Compound & Symmetry & System & Functional & Lowest ω$_{opt}$(Γ) (< 0 if imaginary) [cm^-1] \\
\hline
MAX-phase Hf$_2$AlC & - & - & PBEsol & 53.12 \\
BeZn3TeS3 & Amm2 & - & PET-OMAD-S+D3(BJ) (machine-learned potential) & 62.94 \\
trigonal U$_2$N$_2$Te & P$\bar{3}$m1, trigonal & - & MACE-MPA-0 (machine-learned potential) & 86.79 \\
cubic RbKCdTe & F$\bar{4}$3m, cubic & - & HSE06 & 40.37 \\
tetragonal Li$_4$RhO$_4$ & I4/m, tetragonal & - & SevenNet-l3i5 (machine-learned potential) & 205.3 \\
hexagonal TiIrGa & P6$_3$/mmc, hexagonal & - & MACE-MPA-0 (machine-learned potential) & -70.82 \\
triclinic PPbF$_7$ & P$\bar{1}$, triclinic & - & rVV10 & 38.87 \\
Hf9Pd11 & I4/m & - & MACE-MPA-0 (machine-learned potential) & -44.88 \\
Pd7Cu2 & C2/m & - & EAM (force field) & 102.8 \\
tetragonal ordered MnGa$_{0.5}$Al$_{0.5}$ & P4/mmm, tetragonal & - & PBEsol & 175.3 \\
orthorhombic C$_{12}$H$_{14}$Ru & P2$_1$2$_1$2$_1$, orthorhombic & at 4.5 GPa & r2SCAN+D3(BJ) & 54.59 \\
orthorhombic Mg$_2$AgF$_5$ & Cmcm, orthorhombic & - & PBE0-1/3 & 60.69 \\
B2 AgSc & Pm$\bar{3}$m, cubic & +1% biaxial strain in the (001) plane & PBEsol & 171.2 \\
tetragonal Sr$_2$Pt$_3$AuPb$_4$ & P$\bar{4}$m2, tetragonal & - & SevenNet-l3i5 (machine-learned potential) & -34.07 \\
trigonal CoPt$_2$Cu$_2$ & P$\bar{3}$m1, trigonal & - & EAM (force field) & 45.49 \\
orthorhombic BaSr$_2$PdO$_5$ & Immm, orthorhombic & - & PET-MAD-S 1.6 (machine-learned potential) & -259.6 \\